DFT results

According to DFT (r2SCAN), RbMgTlF4 [I4mm] (+1.2% biaxial strain in the (001) plane) has a static dielectric constant ε_0 of 15.
According to DFT (PBEsol), GaScSb2S6 [Pm, No. 6] (remark: doubtful) has a static dielectric constant ε_0 of 35.
At the DFT (PBEsol) level, cesium silver osmium oxide (CsAgOsO4) [I-4, No. 82] (in the unit cell of CsNaOsO4) (remark: doubtful) shows a static dielectric constant ε_0 of 8.
At the DFT (r2SCAN) level, barium aluminum oxide (BaAl2O4) [Ama2, No. 40] shows a static dielectric constant ε_0 of 10.
According to PBEsol+D4, MgRbH2F [P4/mmm, No. 123] has a static dielectric constant ε_0 of 8.
According to DFT (r2SCAN), Li2TlGaS4 [I-4] (on the lattice of Li2TlGaSe4) has a static dielectric constant ε_0 of 11.
According to DFT (r2SCAN), YNaSeTe [I212121, No. 24] (under biaxial strain of +0.8% in the (001) plane) has a static dielectric constant ε_0 of 10.
According to DFT (PBEsol), Li5CuO4 [C2/m] (remark: doubtful) has a static dielectric constant ε_0 of 9.
According to DFT (PBEsol), B2NP [I-42d, No. 122] has a static dielectric constant ε_0 of 9.
According to DFT (r2SCAN), indium telluride (In2Te5) [I4/m, No. 87] (under biaxial strain of -4.5% in the (001) plane) has a static dielectric constant ε_0 of 22.
At the DFT (PBEsol) level, Pt2Ti2GeSi [P-4m2, No. 115] (remark: doubtful) shows a static dielectric constant ε_0 of 23.
At the DFT (PBEsol) level, sodium cadmium iridium hydride (NaCdIrH6) [F-43m, No. 216] shows a static dielectric constant ε_0 of 20.
At the r2SCAN+D3(BJ)-ATM level, Mg4Zn2GeO8 [I4/mmm] shows a static dielectric constant ε_0 of 11.
According to DFT (r2SCAN), MgB2GeN4 [I-42m, No. 121] has a static dielectric constant ε_0 of 11.
According to DFT (PBEsol), K2TlPO4 [Imm2] has a static dielectric constant ε_0 of 19.
At the DFT (PBEsol) level, Ba3B2Sn3O12 [P-62m, No. 189] shows a static dielectric constant ε_0 of 14.
According to DFT (PBEsol), AlSc2Na3Sb3H3 [R3, No. 146] (remark: doubtful) has a static dielectric constant ε_0 of 31.
At the DFT (r2SCAN) level, TiSiO4 [I-4m2, No. 119] (remark: doubtful: two programs disagree under PBEsol) shows a static dielectric constant ε_0 of 14. Experiment gives Ti0.5Si0.5O2 (alloy) a static permittivity of 23 (sol-gel film calcined at 600 C, 0.5 kHz to 13 MHz, approximate).
At the DFT (PBEsol) level, Cs6OTe2 [Fm-3m] shows a static dielectric constant ε_0 of 12.
At the DFT (r2SCAN) level, strontium scandium oxide (SrSc2O4) [Fd-3m, No. 227] shows a static dielectric constant ε_0 of 19.
At the DFT (PBEsol) level, Zn4S3Te [I-42m, No. 121] shows a static dielectric constant ε_0 of 10.
According to DFT (PBEsol), magnesium zinc oxide (Mg4ZnO5) [I4/m, No. 87] has a static dielectric constant ε_0 of 12.
According to DFT (PBEsol), magnesium arsenide (MgAs2) [Pna21, No. 33] has a static dielectric constant ε_0 of 11.
At the DFT (r2SCAN) level, K2SiGeH6 [Pm] shows a static dielectric constant ε_0 of 7.